DFT results

Formula; Space group; Method; Remark; Result
Ni3 Pd4 Zn1; P4/mmm; GGA-PBEsol; -; "maximum local magnetic moment 0.69 μ_B; saturation magnetization 0.31 T; magnitude of the spin polarization at the Fermi level 68 %; energy change from FM to the most stable non-FM ordering 17 meV per magnetic atom"
K1 Ni1 O7 P2; P2_1/c; r²SCAN; the magnetic order is undecided; "maximum local magnetic moment 0.99 μ_B; saturation magnetization 0.00 T; energy change from FM to the most stable non-FM ordering -1 meV per magnetic atom"
Fe3 Nb2 Ru1; P6_3/mmc; r²SCAN; -; "maximum local magnetic moment 2.62 μ_B; saturation magnetization 0.00 T; magnitude of the spin polarization at the Fermi level 0.00 %; energy change from FM to the most stable non-FM ordering -57 meV per magnetic atom"
Cs3 F9 Mn2 Na2; I4/mmm; r2SCAN+U; -; "maximum local magnetic moment 4.24 μ_B; saturation magnetization 0.00 T; energy change from FM to the most stable non-FM ordering -19 meV per magnetic atom"
N5 U3; P6_3/mmc; r²SCAN; -; "maximum local magnetic moment 1.06 μ_B; saturation magnetization 0.33 T; magnitude of the spin polarization at the Fermi level 100 %; energy change from FM to the most stable non-FM ordering 5 meV per magnetic atom"
N3 Ni1 Ti2 V2; P2_1/m; r²SCAN; -; "maximum local magnetic moment 1.16 μ_B; saturation magnetization 0.00 T; magnitude of the spin polarization at the Fermi level 0.00 %"
W2FeSn; Pmmm; r²SCAN; the magnetic order is undecided; "maximum local magnetic moment 2.96 μ_B; saturation magnetization 0.44 T; magnitude of the spin polarization at the Fermi level 12 %; energy change from FM to the most stable non-FM ordering 0.0 meV per magnetic atom"
Co10 N3 Ni2 Pd4; I4/mmm; r²SCAN; -; "maximum local magnetic moment 1.99 μ_B; saturation magnetization 1.16 T; magnitude of the spin polarization at the Fermi level 88 %; energy change from FM to the most stable non-FM ordering 67 meV per magnetic atom"
Co3MoN4; R3m; r²SCAN; -; "maximum local magnetic moment 1.82 μ_B; saturation magnetization 0.00 T; magnitude of the spin polarization at the Fermi level 0.00 %; energy change from FM to the most stable non-FM ordering -7 meV per magnetic atom"
Be7 Fe6; R-3m; r²SCAN; -; "maximum local magnetic moment 2.78 μ_B; saturation magnetization 1.36 T; magnitude of the spin polarization at the Fermi level 13 %; energy change from FM to the most stable non-FM ordering 105 meV per magnetic atom"
F4 Fe1; I4_1/amd; r2SCAN+U; -; "maximum local magnetic moment 4.10 μ_B; saturation magnetization 0.00 T; energy change from FM to the most stable non-FM ordering -84 meV per magnetic atom"
BaRu6O12; P4/n; r²SCAN; -; "maximum local magnetic moment 0.76 μ_B; saturation magnetization 0.00 T; magnitude of the spin polarization at the Fermi level 0.00 %"